one Co adatom on Co(0001) with substitutional Zn at x = 0.25 in the first atomic layer | RPBE (remark: the added element's arrangement is assumed) | distance to the nearest Co atom (at the easiest hop's saddle) 2.16 Å | height above the clean surface's outermost atom (at the easiest hop's saddle) 1.48 Å | Bader charge (at the easiest hop's saddle) 0.09 e | magnitude of its Hirshfeld spin moment (at the easiest hop's saddle) 2.12 μB
(Ca, Si)-codoped w-AlN with Ca on 16.7% and Si on 16.7% of cation sites, (0001) thin film under +1% biaxial strain, one quasirandom Al32Ca8Si8N48 supercell | LDA (remark: not checked against measurements) | longitudinal sound speed along c at open circuit 9.55 km/s